Simulation summary

Task: estimate the r2SCAN+rVV10 result for a 4-atom Ru cluster on the β-Si3N4(10-10) surface with NH2 and NH groups at 4.5 and 4.5 per nm², respectively (remark: this method missed its lab check; reactions weren't searched for, so a lower one may exist).
Answer: energy of the configuration with broken surface bonds relative to the lowest-energy intact one -0.28 eV

Task: estimate the r2SCAN+rVV10 result for 6-atom Ti cluster on the Ag(111) surface (remark: this method missed its lab check; reactions weren't searched for, so a lower one may exist).
Answer: energy of the configuration with broken surface bonds relative to the lowest-energy intact one -1.09 eV

Q: What does r2SCAN+rVV10 give for Pd_2 cluster on the bare buckled-dimer Si(100) surface in its p(2×2) cell (remark: this method missed its lab check; reactions weren't searched for, so a lower one may exist)?
A: The energy of the configuration with broken surface bonds relative to the lowest-energy intact one is 0.06 eV.

Task: estimate the r2SCAN+rVV10 result for an adsorbed Mo3 cluster on an α-cristobalite SiO2(101) slab with areal densities of 2.4 nm⁻² for OSi(CH3)3 and 2.4 nm⁻² for OH (remark: this method missed its lab check; reactions weren't searched for, so a lower one may exist).
Answer: energy of the configuration with broken surface bonds relative to the lowest-energy intact one -2.48 eV